Formula; Space group; Case; Functional; Remark; Result
FeMnSSe; R3m; -; PBEsol; -; volume 14.4 Å³/atom
Fe6LiSiGe3; R3m, no. 160; -; PET-OMat-S (machine-learned potential); -; bulk modulus 131 GPa
InAgAu; F-43m, no. 216; -; PET-OMat-S (machine-learned potential); -; bulk modulus 62 GPa
TiGeSi; C2/c, no. 15; neutral Ge antisite on the Ti site, relative to the pure elements, supercell of 36 atoms; PBE; -; formation energy 4.11 eV
α-SrSi2; -; La incorporated on the Sr sublattice, substituted fraction x = 1/16; r²SCAN; -; "lattice constant a 6.536 Å; mean distance from the doped site to its 8 nearest neighbours 3.258 Å; change in volume per atom -0.238 %"
(100)-oriented Cd2SeS surface; Pmn2_1, no. 31; 4.3 Å thick; revTPSS; doubtful: it includes the strain energy of another functional's geometry; surface energy 0.26 J/m2
Nb4AsP3; C2, no. 5; -; PET-OMat-S (machine-learned potential); -; formation energy -0.89 eV/atom
YAgTe2; P-421m; -; HSE06; -; theoretical smallest direct gap 1.621 eV
rock-salt VO; Fm-3m; -; PBEsol+U; -; density of states within about 0.4 eV of the Fermi level 1.141 states/eV per atom
Ta3Co2WMo3; R3; -; PBE; -; "density of states within about 0.4 eV of the Fermi level 0.958 states/eV per atom; spin polarisation near the Fermi level -3.28 %; largest spin moment on one atom 1.371 μB; energy of mixing from TaWMo and TaCoMo in the P3m1 structure 10.97 meV/atom"
BaSrZrMnO6; Pmmm; -; PBE; not the ground state; mean distance from Ba to its 12 nearest neighbours 2.870 Å
CrB; Cmcm, no. 63; -; AM05; -; density of states within about 0.4 eV of the Fermi level 0.684 states/eV per atom
(11-20)-oriented In3NP2 surface; P3m1, no. 156; 7.9 Å thick; HSE06; -; ionization energy 5.72 eV
(010)-oriented Au2LiKS2 surface; Amm2, no. 38; 11.7 Å thick; HSE06@PBE; doubtful: the cells may differ in a second way, such as a distortion that only some of them made, so their differences needn't come from the stated change; theoretical band gap 2.70 eV
MgSiO3; C2/m; (100) surface, 20.8 Å film; MACE-MPA-0 (machine-learned potential); -; surface energy 0.86 J/m2
(010)-oriented NbTaP2 surface; Pmm2, no. 25; 8.3 Å thick; PBEsol; -; density of states within about 0.2 eV of the Fermi level 0.626 states/eV per atom